Within r2SCAN meta-GGA, the (10-14) surface of Ba3SrTa2O9 in P63/m (remark: may be polar) is found to have a surface energy of 1.2 J/m2. Within r2SCAN meta-GGA, a (110)-oriented surface of LaCo$_2$GeC in Cmcm, no. 63 is found to have a surface energy of 1.6 J/m2. A (11-20)-oriented surface of WC-type molybdenum monocarbide was studied in r2SCAN meta-GGA, where its surface energy equals 3.6 J/m2. Within r2SCAN meta-GGA, a (10-10)-oriented surface of Ti$_3$Cu$_4$Al$_2$ in P6$_3$/mcm, no. 193 is found to have a surface energy of 1.9 J/m2. Within r2SCAN+rVV10, a (01-15)-oriented surface of PbMgF$_6$ in R-3, no. 148 (remark: perhaps lowered by a distortion) is found to have a surface energy of 0.7 J/m2. A (311)-oriented surface of Ir$_2$MnGa in Fm-3m, no. 225 was studied in r2SCAN meta-GGA, where its surface energy equals 2.5 J/m2. Within r2SCAN+rVV10, a (110)-oriented surface of Cd$_2$Sn$_2$As$_3$P in C2, no. 5 is found to have a surface energy of 0.8 J/m2. The (10-10) surface of Ca2Pd6P3 in P-62m was studied in r2SCAN meta-GGA, where its surface energy equals 1.0 J/m2. Within r2SCAN+rVV10, a (301)-oriented surface of Sb$_2$Se$_2$S in Pnma, no. 62 is found to have a surface energy of 0.3 J/m2. Within r2SCAN meta-GGA, the (310) surface of NaPt4Si4 in I422 is found to have a surface energy of 1.1 J/m2. The (001) surface of Ba4Bi2O in I4/mmm was studied in r2SCAN+rVV10, where its surface energy equals 0.4 J/m2. A (201)-oriented surface of Zr$_5$S$_2$ in C2/c, no. 15 was studied in r2SCAN+rVV10, where its surface energy equals 1.8 J/m2. Within r2SCAN meta-GGA, a (104)-oriented surface of SrCu$_2$Ge$_2$ in I4/mmm, no. 139 is found to have a surface energy of 0.9 J/m2. Within r2SCAN meta-GGA, a (110)-oriented surface of TlAgZn$_2$S$_4$ in I-42m, no. 121 is found to have a surface energy of 0.4 J/m2. A (101)-oriented surface of Sc$_5$Si$_6$ in Cmmm, no. 65 was studied in r2SCAN meta-GGA, where its surface energy equals 1.2 J/m2. The (10-12) surface of Sc2MgO in P63/mmc was studied in r2SCAN+rVV10, where its surface energy equals 1.2 J/m2.